Simulation summary

Al$_2$CaTe$_4$ (space group P$\bar{4}$2m) / PET-OMAD-S (machine-learned potential) / V/N: 35.7 A^3/atom